Computed values

Crystal, Symmetry, Method, Remark, Result
HfSeH2, "R-3m, #166", rev-vdW-DF2, -, hole effective mass (harmonic mean over directions) 0.530 m₀
ScAgSe2, "P-421m, #113", r2SCAN, -, hole effective mass (harmonic mean over directions) 0.487 m₀
LiN3, R-3m, WC, doubtful, hole effective mass (harmonic mean over directions) 2.005 m₀
SiC3O8, "C2, #5", r2SCAN, -, hole effective mass (harmonic mean over directions) 1.784 m₀; G_Hill 97.02 GPa; modulus of elasticity (Hill average) 218.4 GPa; ω_max(Γ) of the simulation cell 1250 cm^-1; mixing energy relative to SiO2 and CO2 in the P41212 structure 33.09 meV/atom; VRH Poisson's ratio 0.126